In2GaBAs4 in Pmm2 was studied in HSEsol, where its calculated electronic band gap equals 0.64 eV. LaAuSe$_2$ in Pnnm, #58 (-1.5% isotropic strain within the (010) plane) was studied in MN15, where its calculated electronic band gap equals 3.55 eV.